Computed values

## Σ5 (210)[001] symmetric tilt GB in CsCl-type NiAl with Mn on Ni sites, 5.45 solute atoms per nm²
LDA results
remark: the solute changed the boundary's structure
magnetic moment of the Mn solute: 2.67 μB

## Mn-doped Σ9 (221)[1-10] symmetric tilt grain boundary in bcc Mo, substituting for Mo, 1.12 solute atoms per nm²
LDA results
remark: the functionals differ on the solute's moment
magnetic moment of the Mn solute: 0.00 μB